First-principles data

PBEsol on HSE06 geometries gives F on C's site next to vanadium (V, which isn't a vacancy) on Si's site in 4H-SiC [P63mc] (4H polytype, charge +3, spin 1/2, on the quasi-cubic site of C and the quasi-cubic site of Si, about C1 symmetry, nucleus: Si with 4 C at 1.85 to 1.94 Å and 1 V at 2.62 Å, 2.62 Å from the atom with the most spin) (remark: the isotropic part lacks core polarization) an isotropic ²⁹Si hyperfine parameter A_iso of -34.3 MHz and a ²⁹Si anisotropic HFCC A_aniso (A∥ = A_iso + 2A_aniso) of -1.24 MHz.
r2SCAN on HSE06 geometries predicts that a pair made of an Al substitutional on Si and a Hf substitutional on Si in beta-trisilicon tetranitride (charge 0, spin 1/2, about Cs symmetry, nucleus: Si with 4 N at 1.69 to 1.76 Å, 3.63 Å from the atom with the most spin, mean of 2 alike) (remark: the isotropic part lacks core polarization) has an isotropic ²⁹Si hyperfine parameter A_iso of 4.55 MHz and a ²⁹Si anisotropic HFCC A_aniso (A∥ = A_iso + 2A_aniso) of -0.28 MHz.
DD-PBE0 on HSE06 geometries predicts that a pair made of N at a substitutional site and Se at a substitutional site in diamond cubic elemental silicon (charge 0, spin 1/2, about C3v symmetry, nucleus: Si with 4 Si at 2.36 Å, 5.88 Å from the atom with the most spin, mean of 6 alike) (remark: the cell is far too small for this state; sensitive to the k-mesh; the isotropic part lacks core polarization) has an isotropic ²⁹Si hyperfine parameter A_iso of -14.8 MHz and a ²⁹Si anisotropic HFCC A_aniso (A∥ = A_iso + 2A_aniso) of -0.39 MHz.